rev-vdW-DF2 gives the dissociation of adsorbed SiH2CH3 into adsorbed CH3 and SiH2 on Ni/Si-terminated NiSi(010) (lattice parameters b < a < c) (remark: this method missed its lab check; a bond is so stretched that an adsorbate may be little more than its pieces) an Ea from the adsorbed reactant of 0.82 eV.